Computed values

NaBiSeS [No. 109] was studied in PBEsol+D3(BJ) (remark: doubtful: it includes the strain energy of another functional's geometry), where its formation energy from the elements equals -0.8 eV/atom. Within r²SCAN+D3(BJ), a sheet of PbO [Pmn21] (2 layers) is found to have an ionization potential (IP) of 4.8 eV. HfSe [No. 187] was studied in DFT (r2SCAN), where its lattice parameter along the a axis equals 3.512 angstrom, its cell parameter along the c axis equals 3.601 angstrom, its theoretical density equals 11.12 g/cc, its mean nearest-neighbor separation equals 2.712 angstrom and its shortest interatomic contact equals 2.712 angstrom. Within GFN1-xTB (tight binding), a V_Ge^{×} center (site 11 of 11) in Ge11C [No. 156] (36-site supercell) is found to have an average DOS within approximately ±0.4 eV of the Fermi level of 0.260 states/eV per atom. The (110) face of purple plague (gold dialuminide) [No. 225] (10.7 Å thick layer) was studied in DFT (LDA) (remark: doubtful: it includes the strain energy of another functional's geometry), where its E_surf equals 1.4 J/m2. Within DFT (PBE), a neutral Zr vacancy (site 2 of 2) in HfZr2TiN4 [R3m] (32-atom cell, from the pure elements) (remark: doubtful: it includes the strain energy of another functional's geometry) is found to have an energy of formation of 2.3 eV. Within DFT (PBEsol), the (010) face of β-sodium aluminum dioxide (10.6 Å thick layer) is found to have a calculated energy gap of 3.0 eV. Within DFT (PBE), the (110) surface of Heusler LiAg2In [Fm-3m] (9.4 Å film) is found to have an E_surf of 0.7 J/m2. Within DFT (LDA), Sb substituting for Se in MoSeTe [P-3m1] (1 in 8) (remark: doubtful: it includes the strain energy of another functional's geometry) is found to have a substitution energy of 1.6 eV. sinoite (disilicon dinitride oxide) was studied in DFT (LDA), where its calculated largest gap near E_F equals 5.002 eV and its calculated highest occupied to lowest unoccupied eigenvalue gap equals 5.002 eV. AgCuIn4 [I422] was studied in PET-MAD-S 1.6 (machine-learned potential) (remark: without LO-TO splitting), where its top zone-centre optical mode equals 175 cm-1. Within DFT (PBE), the (100) face of Cd3SSeTe [No. 44] (4.4 Å thick layer) is found to have an ionization potential (IP) of 5.4 eV.